Computed values

amorphous InGaZnO_x (In/Ga/Zn molar ratio 2/3/1), Ga atom (neighbours O at 1.82, 1.91 and 1.92 Å; H at 1.61 Å; nearest metal Ga at 2.87 Å; 1.62 Å from the defect) at an O vacancy holding one H (charge +1; as H on metal; the missing O was bonded to 2 Ga and 1 Zn; nearest metals Ga at 1.7 Å, Ga at 1.7 Å, Zn at 2.6 Å, Ga at 3.5 Å and Zn at 3.5 Å)
functional: r2SCAN ΔSCF
remark: not checked against measurements; a learned potential made the glass; includes a lasting rearrangement of the glass; without the cell's charged background, about 0.2 eV higher per unit of positive charge
Ga 2p BE shift vs. mean Ga BE of the defect-free film: 0.23 eV

amorphous Al2O3 layer on beta-Ga2O3(-201), Ga atom (bonded to 5 O at 1.81 to 2.09 Å; 2.5 Å from the defect's centre; 0.1 Å into the β-Ga2O3 from the interface) at interstitial H (charge +1; 0.1 Å into the amorphous Al2O3 from the interface) in a stack
functional: HSE06 ΔSCF
remark: atoms' shifts narrowly missed their lab check; one small model of the interface; the glass has partly ordered
Ga 2p chemical shift relative to the same atom in the absence of the defect: 0.80 eV

amorphous Ga-Zn-O with Ga:Zn = 5:1, Ga atom (with a share of the trapped electrons; neighbours O at 1.90, 1.90 and 1.95 Å; nearest metal Ga at 2.56 Å; 1.46 Å from the defect) at an O vacancy with one H 2.9 Å away (charge -1; as H on metal; the missing O was bonded to 3 Ga; the metals nearest to the vacant site are Ga at 1.5 Å, Ga at 1.6 Å, Ga at 2.1 Å, Ga at 3.1 Å and Ga at 3.5 Å)
functional: r2SCAN ΔSCF
remark: not checked against measurements; a learned potential made the glass; metals trap two of the electrons; without the cell's charged background, about 0.2 eV higher per unit of positive charge
Ga 2p BE shift vs. mean Ga BE of the defect-free film: -0.38 eV

amorphous Ga-Zn-O with Ga:Zn = 2:1, Ga atom (neighbours O at 1.84, 1.85 and 1.97 Å; H at 1.56 Å; nearest metal Zn at 3.06 Å; 1.56 Å from the defect) at interstitial H (charge -1; as H on metal; nearest metals Ga at 1.6 Å, Ga at 2.0 Å, Ga at 2.5 Å, Ga at 3.1 Å and Zn at 3.4 Å)
functional: HSE06 ΔSCF on r2SCAN geometries
remark: not checked against measurements; a learned potential made the glass; usually not the lowest form at this charge; without the cell's charged background, about 0.2 eV higher per unit of positive charge
Ga 2p BE shift vs. mean Ga BE of the defect-free film: 0.23 eV

amorphous In-Ga-O with In:Ga = 2:1, Ga atom (neighbours O at 1.81, 1.82 and 1.89 Å; H at 1.65 Å; nearest metal In at 3.30 Å; 1.65 Å from the defect) at an O vacancy holding two H (charge 0; as two H on metals; the missing O was bonded to 2 In and 1 Ga; nearest metals Ga at 1.9 Å, In at 2.0 Å, In at 2.1 Å, In at 3.4 Å and In at 3.8 Å)
functional: HSE06 ΔSCF on r2SCAN geometries
remark: not checked against measurements; a learned potential made the glass; the structure isn't a minimum in HSE06; includes a lasting rearrangement of the glass
Ga 2p BE shift vs. mean Ga BE of the defect-free film: -0.18 eV

amorphous Ga-Zn-O with Ga:Zn = 1:5, Ga atom (neighbours O at 1.82, 1.83, 1.90 and 1.92 Å; nearest metal Zn at 2.81 Å), pristine structure from quench run 5
functional: LAK ΔSCF on r2SCAN geometries
remark: not checked against measurements; a learned potential made the glass
Ga 2p BE shift vs. mean Ga BE of the defect-free film: 0.15 eV

amorphous Ga-Zn-O with Ga:Zn = 1:1, Ga atom (neighbours O at 1.80, 1.88, 1.88 and 1.88 Å; nearest metal Zn at 2.96 Å), pristine structure from quench run 7
functional: r2SCAN ΔSCF
remark: not checked against measurements; a learned potential made the glass
Ga 2p BE shift vs. mean Ga BE of the defect-free film: -0.14 eV

amorphous In-Ga-O with In:Ga = 1:1, Ga atom (with a share of the trapped electrons; neighbours O at 1.83, 1.85 and 1.85 Å; nearest metal In at 2.79 Å; 1.63 Å from the defect) at an O vacancy with one H 4.3 Å away (charge -1; as H on metal; the missing O was bonded to 1 In and 2 Ga; the metals nearest to the vacant site are Ga at 1.6 Å, Ga at 1.7 Å, In at 1.8 Å, Ga at 2.7 Å and Ga at 4.2 Å)
functional: r2SCAN ΔSCF
remark: not checked against measurements; a learned potential made the glass; metals trap two of the electrons, and in HSE06 such forms are almost never as stable as charge +1; without the cell's charged background, about 0.2 eV higher per unit of positive charge
Ga 2p BE shift vs. mean Ga BE of the defect-free film: -0.54 eV

amorphous In-Ga-O with In:Ga = 1:5, Ga atom (with a share of the trapped electrons; neighbours O at 1.88, 1.97 and 1.99 Å; nearest metal Ga at 2.63 Å; 1.53 Å from the defect) at an O vacancy (charge 0; the missing O was bonded to 3 Ga; nearest metals Ga at 1.5 Å, Ga at 1.7 Å, Ga at 1.9 Å, Ga at 3.6 Å and Ga at 3.6 Å)
functional: r2SCAN ΔSCF
remark: not checked against measurements; a learned potential made the glass
Ga 2p BE shift vs. mean Ga BE of the defect-free film: -0.37 eV

amorphous In-Ga-Zn oxide (In:Ga:Zn = 1:4:1), Ga atom (neighbours O at 1.94, 1.95, 1.99, 2.13 and 2.14 Å; H at 1.66 Å; nearest metal Zn at 2.63 Å; 1.66 Å from the defect) at an O vacancy holding two H (charge 0; as two H on metals; the missing O was bonded to 3 Ga and 1 Zn; nearest metals Ga at 1.7 Å, Ga at 2.0 Å, Ga at 2.4 Å, Zn at 2.7 Å and Ga at 3.5 Å)
functional: HSE06 ΔSCF on r2SCAN geometries
remark: not checked against measurements; a learned potential made the glass
Ga 2p BE shift vs. mean Ga BE of the defect-free film: -0.45 eV

beta-gallia, O–Ti defect pair (O(i)–Ti(Ga)), charge -1, on the Ga site with 6 O at 1.94 to 2.07 Å, atom: Ga with 5 O at 1.89 to 1.93 Å, 1.9 Å from the defect
functional: PBEsol ΔSCF on r2SCAN geometries
remark: such values missed their lab check, which had only other elements
Ga 2p BE shift referenced to the same crystallographic site in the pristine host: -0.86 eV
Ga 2p BE shift referenced to the mean over Ga sites in the pristine host: -0.80 eV

4H-silicon carbide, C–Ga defect pair (C(i)–Ga(Si)), 4H polytype, charge -1, on the Si site with 4 C at 1.88 to 1.89 Å and the C site with 4 Si at 1.88 to 1.90 Å, atom: Ga with 5 C at 1.97 to 2.15 Å, part of the defect
functional: PBEsol ΔSCF on r2SCAN geometries
remark: such values missed their lab check, which had only other elements
Ga 2p BE shift referenced to the gallium-on-silicon defect with charge -1: 0.60 eV